Calculated properties

1. tetragonal BaAgCuBi<sub>2</sub> (P4/nmm), lattice fixed to that of BaAgCuSb<sub>2</sub>: hybrid DFT (HSE06) calculated band gap 0.00 eV
2. trigonal CaZn<sub>2</sub>Bi<sub>2</sub> (P-3m1): BEEF-vdW calculated band gap 0.00 eV
3. tetragonal CoNi<sub>5</sub>Si<sub>3</sub> (I-4m2): HSE12s calculated band gap 0.00 eV
4. triclinic Ta<sub>2</sub>Nb<sub>2</sub>GeP<sub>7</sub> (P1): hybrid DFT (HSE06) calculated band gap 0.00 eV
5. H3CdSBr3 (P1), on the lattice of H3CdSI3: B1WC calculated band gap 3.81 eV
6. trigonal Mn<sub>7</sub>Al<sub>2</sub> (P-3m1): PBEsol+DMFT calculated band gap 0.00 eV
7. trigonal Cd<sub>3</sub>Zn<sub>3</sub>Se<sub>5</sub>Te (P3m1), biaxially strained by +1.6% in the (0001) plane: LDA+U calculated band gap 0.55 eV
8. orthorhombic AlNi<sub>5</sub> (Cmmm): rVV10 calculated band gap 0.00 eV